Simulation summary

a monoclinic BaLa2SnO6(001) slab (space group #14) (4.4 Å thick) was studied in PBEsol, where its electron affinity equals 1.5 eV.
La_Ba^{0} in rhombohedral Ba3MgLa3Se8 (space group #166) (30-atom simulation cell) was studied in r2SCAN, where its density of states within about 0.4 eV of the Fermi level equals 0.277 states/eV per atom.
tetragonal Ti2NbSn (space group #131) was studied in HSEsol, where its density of states within about 0.4 eV of the Fermi level equals 0.960 states/eV per atom.
Within HSE06, monoclinic YSc3Al2N6 (space group #8) is found to have a calculated widest gap near the Fermi level of 1.520 eV and a calculated gap between filled and empty levels of 1.520 eV.
Within PBEsol, Al_Ga in tetragonal CaPtPdGa2 (space group #119) (1 out of 10) is found to have a density of states within about 0.4 eV of the Fermi level of 0.446 states/eV per atom.
Within r2SCAN, the (100) surface of YScGa (space group P4/nmm) (10.6 Å film) is found to have a work function of 3.0 eV.
an orthorhombic Pt2Cu(100) slab (space group #62) (7.6 Å thick) was studied in HISS+SOC, where its density of states within about 0.2 eV of the Fermi level equals 0.537 states/eV per atom.
V_S^{0} (site 4 of 8) in monoclinic TaWMo2S8 (space group #6) (supercell size: 24 atoms, reference: pure elements) was studied in PET-OMAD-S (machine-learned potential) (remark: doubtful: it includes the strain energy of another functional's geometry), where its defect formation energy equals 3.4 eV.
Si_Sb (next to 6 Te) in monoclinic Sb4S3SeTe2 (space group #8) (1 out of 12) was studied in rVV10, where its lattice constant a equals 7.156 Å, its lattice constant b equals 4.075 Å, its lattice constant c equals 19.41 Å, its mean distance from the doped site to its 6 nearest neighbours equals 2.961 Å and its change in volume per atom equals -1.027 %.
Ag_Zn in tetragonal CdHgZn2S4 (space group #111) (1 out of 8) was studied in r2SCAN, where its calculated widest gap near the Fermi level equals 1.229 eV and its calculated gap between filled and empty levels equals 0.000 eV.
Within PBEsol, monoclinic Ti3Nb2Ru5 (space group #10) is found to have an energy of formation of -0.5 eV per atom.
monoclinic Sr4Nb3SbO14 (space group #8) was studied in HSE06, where its calculated band gap equals 3.8 eV.
The (100) surface of MgPbS2 (space group C2/m) (22.5 Å film) was studied in r2SCAN+rVV10, where its calculated band gap equals 1.6 eV.
Within HSE06, Pt_Ti in perovskite YTiO3 (1 out of 8) (remark: doubtful: the run may have ended in a false, metastable or unconverged electronic or spin state) is found to have a calculated gap between filled and empty levels of 0.000 eV, a net spin moment of the cell of 4 μB and a largest spin moment on one atom of 0.721 μB.
In3Ga2AlAs6 (space group Pmm2) was studied in r2SCAN, where its lattice constant a equals 4.157 Å, its lattice constant b equals 12.47 Å and its lattice constant c equals 5.906 Å.
a tetragonal SrPtGa3(100) slab (space group #107) (13.1 Å thick) was studied in r2SCAN+SOC (remark: doubtful), where its density of states within about 0.2 eV of the Fermi level equals 0.433 states/eV per atom.
Within PBEsol, V_In^{0} in monoclinic AgInSn (space group #10) (supercell size: 24 atoms, reference: pure elements) is found to have a defect formation energy of 0.7 eV.
a tetragonal B2PAs(110) slab (space group #122) (8.2 Å thick) was studied in TASK, where its calculated smallest direct gap equals 1.321 eV.
Zr_Ta in cubic TaNbW2 (space group #216) (x_Zr = 25%) was studied in PBEsol, where its density of states within about 0.4 eV of the Fermi level equals 0.788 states/eV per atom.
Within HSE06, As_Co in cubic V3Co (space group #223) (1 out of 8) (remark: doubtful: the average over energy may be far from the value at the Fermi level itself, and can even change the other way) is found to have a density of states within about 0.4 eV of the Fermi level of 0.574 states/eV per atom.
B_Se (site 2 of 2) in orthorhombic Sc4Se3S (space group #65) (1 out of 12) was studied in PBEsol, where its substitution energy equals 1.7 eV.
Within r2SCAN, Bi_Ti in orthorhombic W2TiMoTe8 (space group #25) (1 out of 4) is found to have a density of states within about 0.4 eV of the Fermi level of 0.364 states/eV per atom.
Within HSE03, In_Au (12-fold site) in orthorhombic Sr2Pd5Au5 (space group #47) (1 out of 10) is found to have a density of states within about 0.4 eV of the Fermi level of 0.266 states/eV per atom.
Within LAK, Sc_V in D022 VAl3 (space group #139) (1 out of 9) (remark: doubtful: it includes the strain energy of another functional's geometry) is found to have a substitution energy of 0.6 eV.